First-principles data

| Compound | Symmetry | Case | Functional | Calculated bandgap energy [eV] |
|---|---|---|---|---|
| HfSi₄Ti₃ | Pmmm, No. 47 | biaxially strained by +3% in the (010) plane | DFT (PBE) | 0.00 |